Calculated properties

Q: What does r²SCAN give for an O atom (bonded to 2 In and 1 Ga; 3.20 Å from the defect) at an O vacancy (charge 0; the missing O was bonded to 1 In and 2 Ga; nearest metals In at 1.6 Å, Ga at 1.6 Å, Ga at 2.5 Å, Ga at 3.3 Å and Ga at 3.6 Å) in amorphous InGaZnO4 of low density (4.75 g/cm³) (remark: not checked against measurements; a learned potential made the glass; includes a lasting rearrangement of the glass; with the core hole its sign may differ)?
A: The initial-state oxygen 1s core-electron binding energy minus its mean value in the film without defects is -0.27 eV and the initial-state contribution to the O 1s binding energy shift, referenced to the same atom with no defect present is -0.48 eV.

Task: estimate the PBEsol on r2SCAN+rVV10 geometries result for SrTiO₃ (perovskite, 4 f.u. cell, 1 Zr in place of Ti) (coherent epitaxial (001) film on SrVO₃ substrate, space group P4, axes apc ≤ bpc) (remark: not checked against measurements; for one orientation of the dopants).
Answer: average strontium Born charge along a 2.46 e, average Z*bb(Sr) 2.46 e, mean strontium Born dynamical charge along c 2.68 e, average zirconium Born charge along a 6.52 e, average Z*bb(Zr) 6.52 e and mean zirconium Born dynamical charge along c 6.08 e

Q: What does r2SCAN with semicore states give for a Zn atom (bonded to 4 O at 1.90 to 2.09 Å) in amorphous In-Ga-Zn oxide (In:Ga:Zn = 1:1:2) (defect-free, quenched sample 3) (remark: such values missed their lab check; a learned potential made the glass)?
A: The ⁶⁷Zn quadrupole coupling constant (C_Q) is 27.5 MHz.

Q: What does HSE06 (relaxed in HSE06) give for V_O in amorphous In-Zn-O (In:Zn = 5:1 at. ratio) (realization no. 5 of the 174-atom cell, electron chemical potential at the CBM, atomic reference ½O₂) (remark: a learned potential made the glass; not checked against measurements; corrected for the glass's own relaxation)?
A: The E_f + Em (lowest formation energy, long-range migration barrier), q = +2 is 2.21 eV.

Task: estimate the ωB97X-D3(BJ) result for gaseous InMe2(SiH3) (name: dimethyl(silyl)indium).
Answer: r(In-C) (center to ligand) 2.152 Å, R_In–Si 2.549 Å, C–In–C angle 117 °, smallest C–In–Si valence angle 120 ° and maximum bond angle θ(C-In-Si) 123 °

Task: estimate the HSE06 + transition-state theory with a kT/h prefactor result for non-defect O atom near the interface of a-In₃GaZn₂O₈ with an a-HfO₂ overlayer (4.0 Å into the amorphous In3GaZn2O8 from interface 1, total charge +1, reaction: O-H → H on another O, sought towards the channel's middle) (remark: one path at one site in one model; the products have a lower arrangement; not checked against measurements).
Answer: log10 of the backward rate constant in s⁻¹, including ZPE correction, at 125 °C 7.9 and log10 of the backward rate constant in s⁻¹, including ZPE correction, at 400 °C 10.2

Task: estimate the scalar-relativistic ωB97M-V result for a pair of neutral C and Y atoms in vacuum (lowest electronic state found, relative to the separated-atom limit) (remark: not checked against measurements).
Answer: interatomic potential at 1.5 Å -0.408 eV and interatomic potential at 1.6 Å -1.796 eV

Q: What does ωB97X-D3(BJ) give for the gas-phase ligand exchange Ti(N(CH3)2)3Cp + AlH3 → TiH(N(CH3)2)2Cp + AlH2(N(CH3)2)?
A: The reaction entropy ΔSr (298 K, 1 bar) is 17.0 J/(mol K) and the ZPE contribution to the enthalpy of reaction is 6.8 kJ/mol.